DFT results

DFT-PBE predicts that a (0001) slab of Cu (around 15 angstroms thick, outermost copper swapped out for palladium) has a mean nearest-neighbour distance of 2.568 Å, an out-of-plane distance between the outermost atoms of 12.78 Å and a distance from a substituted site to the nearest host atom in the film of 2.665 Å.